Relaxed structures from a DFT study of Ga on In's site at the In core of the 90° Shockley partial in InP (F-43m)

They can include metastable forms and reference structures, such as a clean host or a free molecule. Learned potentials proposed many of the starting structures, and made any amorphous part.

The defect in the dipole's cell (GaIn287P288, charge +3, net moment 1 μB), relaxed in r2SCAN:
576
Lattice="20.4103 -20.5032 0.021 22.9027 20.5032 -0.0398 0 0 16.707" pbc="T T T"
P 11.421 -10.678 0.017
In 21.09 -9.821 0.005
P 21.138 -7.262 0.011
P 28.307 -7.262 0.008
In 8.963 -6.389 0.007
In 16.336 -6.401 0.003
In 23.548 -6.397 0.008
In 30.706 -6.424 0.029
P 30.784 -3.861 0.014
P 37.699 -3.926 -0.002
P 16.478 -3.841 0.004
P 23.692 -3.838 0.007
In 18.93 -2.987 0.011
In 26.1 -2.96 -0.002
P 19.315 -0.447 0.012
In 21.738 0.44 -0.01
P 36.885 2.935 -0.012
P 22.063 2.986 0.001
P 15.02 3.108 0.013
In 17.401 3.914 0.015
In 24.486 3.862 -0.006
P 24.598 6.417 -0.002
P 31.885 6.353 0.036
P 17.447 6.451 0.017
In 34.308 7.239 -0.012
In 12.675 7.284 -0.005
In 19.843 7.289 0.003
In 27.021 7.259 0.001
P 12.656 9.813 -0.004
P 19.846 9.837 0.008
P 27.057 9.824 -0.008
In 15.054 10.643 0.041
In 22.243 10.693 -0.008
In 29.476 10.673 0.003
P 29.451 13.245 -0.024
P 22.189 13.252 -0.018
In 17.399 14.032 -0.002
In 24.592 14.098 -0.027
In 31.868 3.773 0.112
P 15.012 13.186 0.094
In 14.582 0.599 0.239
In 33.188 -3.084 0.291
P 33.937 -0.613 0.9
In 12.077 0.637 1.462
P 36.012 -0.628 1.736
P 12.748 -3.709 1.947
In 12.673 -6.308 2.037
P 30.045 -0.497 2.011
In 25.373 0.443 1.999
In 40.868 0.451 2.018
P 11.448 3.059 2.028
In 6.754 3.915 2.031
In 9.072 7.303 2.038
In 23.233 17.509 2.037
P 22.878 20.06 2.007
P 17.637 -17.505 2.078
In 20.043 -16.645 2.078
P 19.919 -14.093 2.085
P 27.096 -14.053 2.07
In 15.03 -13.268 2.093
In 22.318 -13.235 2.083
P 15.038 -10.686 2.093
P 22.289 -10.682 2.088
P 29.456 -10.669 2.083
In 31.866 -9.882 2.099
In 10.217 -9.785 2.108
In 17.464 -9.826 2.096
In 24.685 -9.815 2.09
P 31.849 -7.35 2.1
P 17.517 -7.256 2.105
P 24.722 -7.264 2.093
P 10.237 -7.19 2.093
In 19.945 -6.406 2.1
In 27.121 -6.417 2.091
P 27.226 -3.862 2.083
P 5.234 -3.827 2.089
P 20.094 -3.844 2.11
In 36.518 -3.14 2.101
In 7.654 -2.955 2.111
In 22.522 -2.969 2.091
In 29.622 -3.037 2.098
In 15.284 -2.948 2.078
P 7.286 -0.393 2.134
P 22.923 -0.427 2.07
In 4.801 0.439 2.075
In 18.256 0.431 2.143
P 4.409 2.978 2.054
P 18.505 2.982 2.104
P 25.703 2.989 2.069
In 35.547 3.715 2.075
In 28.161 3.818 2.075
In 20.905 3.856 2.097
In 13.812 3.977 2.063
P 35.511 6.313 2.064
P 21.005 6.411 2.094
P 28.242 6.386 2.082
P 13.854 6.498 2.097
In 30.676 7.227 2.129
In 16.265 7.282 2.106
In 23.409 7.278 2.089
P 16.254 9.821 2.124
P 23.439 9.837 2.083
P 30.707 9.812 2.09
In 18.647 10.671 2.098
In 25.85 10.689 2.079
P 18.593 13.221 2.096
P 25.816 13.254 2.065
In 20.979 14.088 2.074
In 28.231 14.107 2.067
P 20.848 16.645 2.051
In 34.231 -6.53 2.228
P 15.867 -0.45 2.178
P 33.036 2.881 2.249
P 34.169 -3.994 2.414
In 32.35 0.414 2.651
P 12.18 -0.413 3.863
P 39.579 -0.436 4.033
In 28.82 0.425 4.044
In 37.092 0.428 3.981
In 11.599 -2.921 4.1
P 3.57 -0.455 4.115
P 26.43 -0.441 4.14
In 1.151 0.437 4.12
P 14.915 2.982 4.137
P 36.859 2.971 4.143
P 7.926 3.127 4.136
In 39.295 3.843 4.12
In 10.308 3.988 4.108
P 10.27 6.51 4.13
P 29.504 13.294 4.149
P 24.447 16.644 4.129
In 19.644 17.527 4.126
P 21.239 -17.519 4.165
In 23.626 -16.647 4.162
P 16.28 -14.1 4.176
P 23.512 -14.1 4.17
In 18.698 -13.244 4.172
In 25.897 -13.232 4.169
P 11.423 -10.689 4.188
P 18.679 -10.684 4.179
P 25.859 -10.69 4.177
In 28.253 -9.856 4.173
In 13.834 -9.775 4.172
In 21.092 -9.828 4.178
P 21.139 -7.27 4.184
P 28.252 -7.322 4.181
P 13.861 -7.183 4.156
In 30.664 -6.583 4.194
In 16.314 -6.375 4.192
In 23.546 -6.403 4.181
In 9.024 -6.288 4.182
P 30.642 -4.064 4.171
P 37.71 -3.899 4.202
P 16.428 -3.808 4.208
P 23.682 -3.847 4.179
P 9.052 -3.672 4.173
In 3.944 -3.006 4.164
In 18.9 -2.972 4.194
In 26.09 -2.988 4.171
In 14.642 0.426 4.226
In 21.777 0.436 4.193
P 29.354 2.943 4.186
P 22.081 2.984 4.179
In 17.321 3.84 4.18
In 24.503 3.853 4.163
P 31.88 6.344 4.24
P 17.41 6.394 4.193
P 24.613 6.414 4.169
In 34.31 7.224 4.158
In 12.672 7.316 4.183
In 19.811 7.254 4.181
In 27.034 7.269 4.167
P 12.65 9.845 4.184
P 19.832 9.807 4.182
P 27.077 9.84 4.162
In 15.062 10.63 4.219
In 22.228 10.675 4.172
In 29.499 10.708 4.17
P 22.18 13.234 4.161
In 17.401 14.05 4.19
In 24.58 14.085 4.15
P 19.337 -0.437 4.263
In 8.284 0.62 4.268
In 31.85 3.765 4.332
P 15.032 13.164 4.27
In 32.927 -3.119 4.493
P 32.249 -0.632 5.131
In 10.963 0.637 5.806
P 30.17 -0.632 5.953
P 36.131 -0.499 6.128
In 40.819 0.436 6.125
P 5.208 -3.858 6.244
In 29.584 -3.125 6.245
In 7.623 -2.983 6.235
P 7.061 -0.459 6.226
In 4.66 0.443 6.216
P 4.397 2.989 6.232
P 11.433 3.092 6.195
In 28.125 3.847 6.248
In 6.753 3.913 6.246
In 13.855 3.886 6.244
P 35.561 6.402 6.249
In 9.067 7.312 6.225
P 25.805 13.235 6.237
In 20.975 14.091 6.245
In 28.218 14.081 6.231
P 20.838 16.651 6.218
In 23.223 17.514 6.211
P 22.855 20.066 6.15
P 17.609 -17.515 6.251
In 20.022 -16.656 6.251
P 19.907 -14.101 6.263
P 27.093 -14.054 6.265
In 15.071 -13.218 6.266
In 22.31 -13.244 6.261
P 22.282 -10.689 6.269
P 29.455 -10.659 6.266
P 15.05 -10.646 6.262
In 31.861 -9.857 6.296
In 10.217 -9.793 6.275
In 17.479 -9.814 6.267
In 24.679 -9.826 6.266
P 17.527 -7.253 6.269
P 24.71 -7.276 6.272
P 31.849 -7.324 6.305
P 10.233 -7.201 6.268
In 27.113 -6.45 6.276
In 19.953 -6.405 6.272
In 12.667 -6.317 6.267
P 27.191 -3.898 6.271
P 20.098 -3.848 6.274
P 12.73 -3.72 6.272
In 22.525 -2.978 6.27
In 36.512 -3.045 6.274
In 15.24 -2.925 6.312
P 22.924 -0.437 6.286
In 18.086 0.434 6.325
In 25.34 0.456 6.259
P 18.476 2.974 6.271
P 25.682 2.998 6.263
In 20.89 3.84 6.261
In 35.643 3.841 6.274
P 13.842 6.429 6.254
P 20.998 6.399 6.267
P 28.23 6.406 6.263
In 16.244 7.26 6.282
In 23.405 7.263 6.256
In 30.662 7.25 6.305
P 16.246 9.803 6.305
P 23.434 9.823 6.257
P 30.701 9.826 6.265
In 18.642 10.652 6.27
In 25.846 10.671 6.25
P 18.597 13.202 6.267
In 34.242 -6.519 6.373
P 15.599 -0.379 6.437
P 33.224 2.939 6.429
P 34.195 -3.978 6.488
In 33.849 0.464 6.819
P 10.538 -0.454 8.087
In 29.122 0.433 8.196
In 37.368 0.403 8.162
P 21.23 -17.521 8.339
In 23.615 -16.647 8.338
P 23.519 -14.095 8.349
In 25.897 -13.197 8.344
P 13.881 -7.207 8.349
P 8.863 -3.842 8.341
In 3.958 -3.013 8.335
In 11.279 -2.941 8.271
P 3.537 -0.464 8.31
P 39.76 -0.453 8.264
P 26.631 -0.434 8.269
In 1.099 0.429 8.303
In 8.173 0.459 8.306
P 36.885 2.935 8.341
P 7.942 3.007 8.307
P 29.39 2.973 8.314
In 24.481 3.858 8.349
In 39.296 3.854 8.315
In 10.28 3.967 8.279
P 10.26 6.487 8.309
In 34.309 7.24 8.342
In 12.67 7.282 8.335
P 12.655 9.812 8.347
P 27.051 9.816 8.345
In 22.238 10.687 8.345
P 22.182 13.245 8.336
P 29.44 13.229 8.329
In 24.584 14.089 8.324
P 24.453 16.65 8.302
In 19.644 17.494 8.315
P 16.283 -14.09 8.355
In 18.701 -13.237 8.354
P 11.42 -10.676 8.37
P 18.677 -10.676 8.358
P 25.881 -10.655 8.355
In 13.838 -9.791 8.359
In 21.09 -9.822 8.357
In 28.284 -9.819 8.362
P 21.139 -7.263 8.363
P 28.308 -7.268 8.366
In 8.952 -6.409 8.355
In 16.33 -6.397 8.361
In 23.548 -6.398 8.361
In 30.706 -6.425 8.384
P 30.785 -3.862 8.368
P 37.699 -3.926 8.351
P 16.467 -3.836 8.365
P 23.693 -3.839 8.359
In 18.921 -2.987 8.368
In 26.101 -2.961 8.351
P 19.297 -0.446 8.384
In 21.724 0.438 8.352
P 22.057 2.983 8.357
P 15.002 3.095 8.356
In 17.387 3.904 8.364
P 17.44 6.442 8.369
P 24.594 6.413 8.352
P 31.885 6.353 8.39
In 19.837 7.282 8.357
In 27.017 7.253 8.354
P 19.841 9.83 8.362
In 15.053 10.643 8.392
In 29.471 10.661 8.355
P 15.011 13.186 8.447
In 17.399 14.031 8.351
In 31.868 3.773 8.465
In 33.189 -3.084 8.645
In 14.561 0.588 8.601
P 33.94 -0.613 9.254
In 12.04 0.667 9.823
P 36.015 -0.629 10.09
P 12.72 -3.66 10.341
P 11.45 3.094 10.338
P 17.634 -17.508 10.432
In 20.038 -16.646 10.433
P 19.917 -14.094 10.438
P 27.093 -14.057 10.427
In 15.03 -13.269 10.445
In 22.316 -13.235 10.435
P 15.038 -10.686 10.444
P 22.289 -10.682 10.442
P 29.458 -10.688 10.449
In 17.465 -9.827 10.448
In 24.685 -9.816 10.443
P 24.723 -7.265 10.446
P 10.236 -7.19 10.444
In 27.122 -6.419 10.446
In 12.662 -6.274 10.409
P 5.203 -3.854 10.44
P 27.227 -3.863 10.437
In 22.523 -2.971 10.444
In 15.27 -2.948 10.44
P 7.125 -0.476 10.409
P 30.047 -0.498 10.363
P 22.924 -0.429 10.423
In 4.667 0.432 10.395
In 25.374 0.443 10.352
In 40.862 0.447 10.376
P 4.398 2.981 10.408
P 25.702 2.988 10.422
In 35.548 3.715 10.429
In 28.161 3.817 10.428
In 6.747 3.915 10.356
In 13.819 3.993 10.403
P 35.511 6.313 10.418
P 20.998 6.405 10.448
P 28.242 6.385 10.436
P 13.851 6.509 10.444
In 9.079 7.279 10.412
In 23.403 7.271 10.442
P 23.431 9.83 10.437
P 30.707 9.811 10.444
In 25.842 10.677 10.432
P 18.59 13.22 10.449
P 25.802 13.24 10.418
In 20.976 14.086 10.428
In 28.215 14.082 10.419
P 20.844 16.643 10.405
In 23.228 17.506 10.39
P 22.871 20.058 10.369
In 31.864 -9.888 10.451
In 10.218 -9.785 10.463
P 31.848 -7.356 10.454
P 17.518 -7.258 10.458
In 19.946 -6.408 10.453
P 20.095 -3.846 10.461
In 36.518 -3.141 10.455
In 7.63 -3.027 10.46
In 29.623 -3.038 10.452
In 18.222 0.43 10.513
P 18.491 2.979 10.457
In 20.895 3.851 10.451
In 30.677 7.226 10.482
In 16.264 7.285 10.457
P 16.252 9.822 10.476
In 18.646 10.67 10.452
In 34.229 -6.533 10.582
P 15.816 -0.445 10.565
P 33.036 2.881 10.603
P 34.169 -3.997 10.768
In 32.352 0.414 11.004
In 37.092 0.427 12.337
P 39.58 -0.437 12.395
P 11.981 -0.278 12.401
In 28.823 0.425 12.395
P 21.236 -17.521 12.521
In 23.619 -16.646 12.519
P 16.28 -14.103 12.527
P 23.508 -14.101 12.526
In 18.698 -13.246 12.526
In 25.89 -13.231 12.521
P 11.423 -10.688 12.543
P 18.679 -10.687 12.531
P 25.857 -10.689 12.531
In 28.253 -9.861 12.531
In 13.834 -9.777 12.522
In 21.091 -9.83 12.531
P 21.141 -7.272 12.535
P 28.252 -7.326 12.536
P 13.864 -7.185 12.504
In 30.664 -6.586 12.547
In 16.318 -6.378 12.545
In 23.546 -6.403 12.533
In 9.023 -6.301 12.534
P 30.642 -4.066 12.525
P 23.684 -3.848 12.53
P 9.046 -3.681 12.523
In 3.936 -3.015 12.52
In 18.904 -2.975 12.546
In 26.091 -2.986 12.523
In 11.573 -2.849 12.498
P 3.555 -0.462 12.496
P 26.433 -0.44 12.491
In 1.136 0.433 12.489
In 21.776 0.435 12.543
In 7.836 0.665 12.492
P 29.354 2.943 12.54
P 14.901 2.995 12.488
P 22.079 2.983 12.53
P 36.858 2.97 12.497
P 7.935 3.142 12.489
In 17.318 3.84 12.536
In 39.295 3.84 12.474
In 10.363 3.9 12.46
In 24.502 3.851 12.515
P 10.272 6.436 12.503
P 17.405 6.394 12.546
P 24.612 6.413 12.522
In 34.31 7.224 12.513
In 12.66 7.301 12.535
In 19.808 7.252 12.536
In 27.033 7.268 12.52
P 12.642 9.831 12.539
P 19.829 9.805 12.536
P 27.076 9.838 12.516
In 22.226 10.672 12.526
In 29.498 10.704 12.524
P 22.176 13.231 12.516
P 29.501 13.291 12.503
In 17.398 14.046 12.544
In 24.576 14.08 12.505
P 24.44 16.64 12.484
In 19.643 17.525 12.482
P 37.709 -3.903 12.557
P 16.433 -3.811 12.559
P 19.336 -0.44 12.612
In 14.572 0.45 12.596
P 31.88 6.345 12.594
In 15.056 10.621 12.573
P 15.029 13.157 12.624
In 31.85 3.765 12.686
In 32.927 -3.121 12.847
P 32.25 -0.634 13.484
P 30.17 -0.631 14.306
Ga 11.378 0.69 14.423
P 36.129 -0.501 14.483
In 40.823 0.435 14.488
P 22.862 20.067 14.527
P 17.61 -17.516 14.606
In 20.023 -16.657 14.609
P 19.906 -14.102 14.618
P 27.093 -14.047 14.617
In 15.073 -13.223 14.617
In 22.308 -13.243 14.618
P 15.053 -10.654 14.609
P 22.28 -10.69 14.623
P 29.458 -10.674 14.619
In 10.218 -9.791 14.631
In 17.481 -9.819 14.619
In 24.676 -9.825 14.619
P 17.532 -7.257 14.619
P 24.709 -7.275 14.625
P 10.234 -7.197 14.624
In 19.957 -6.407 14.624
In 27.11 -6.446 14.626
In 12.672 -6.327 14.613
P 5.213 -3.85 14.601
P 20.103 -3.851 14.625
P 27.19 -3.895 14.623
P 12.749 -3.73 14.607
In 29.584 -3.125 14.598
In 7.635 -3.006 14.582
In 22.529 -2.978 14.622
In 36.511 -3.047 14.628
P 7.127 -0.454 14.6
P 22.931 -0.438 14.632
In 4.677 0.436 14.587
In 25.345 0.457 14.609
P 4.404 2.985 14.583
P 11.458 2.998 14.583
P 18.477 2.976 14.624
P 25.683 3 14.615
In 20.892 3.842 14.613
In 28.126 3.848 14.601
In 35.643 3.84 14.627
In 6.749 3.927 14.617
In 13.88 3.895 14.613
P 13.834 6.431 14.612
P 21 6.4 14.62
P 28.231 6.408 14.617
P 35.561 6.4 14.603
In 9.077 7.294 14.582
In 16.243 7.258 14.637
In 23.407 7.264 14.61
P 23.436 9.825 14.611
P 30.701 9.828 14.62
In 18.64 10.651 14.624
In 25.848 10.674 14.604
P 18.596 13.201 14.622
P 25.808 13.239 14.591
In 20.975 14.091 14.6
In 28.221 14.085 14.586
P 20.839 16.651 14.573
In 23.225 17.515 14.57
In 31.861 -9.861 14.651
P 31.848 -7.328 14.659
In 34.241 -6.522 14.727
In 15.255 -2.923 14.663
In 18.087 0.436 14.671
In 30.663 7.252 14.659
P 16.243 9.8 14.659
P 34.194 -3.981 14.842
P 15.596 -0.372 14.775
P 33.223 2.938 14.783
In 33.847 0.463 15.173
P 10.623 -0.428 16.327
In 29.122 0.434 16.549
In 37.366 0.404 16.516
In 11.312 -2.954 16.596
P 39.757 -0.454 16.62
P 26.631 -0.432 16.623
P 21.239 -17.521 16.693
In 23.625 -16.65 16.698
P 16.283 -14.09 16.71
P 23.52 -14.098 16.702
In 18.7 -13.237 16.709
In 25.895 -13.195 16.702
P 18.677 -10.676 16.713
P 25.88 -10.652 16.706
In 13.843 -9.806 16.706
In 28.281 -9.812 16.705
P 13.892 -7.227 16.686
P 8.882 -3.812 16.701
In 3.971 -3 16.698
P 3.598 -0.446 16.702
In 1.141 0.431 16.667
In 8.254 0.507 16.673
P 7.954 3.035 16.666
P 29.389 2.973 16.667
In 10.31 3.944 16.676
In 39.296 3.854 16.67
P 10.274 6.467 16.661
P 24.466 16.659 16.656
In 19.644 17.494 16.67
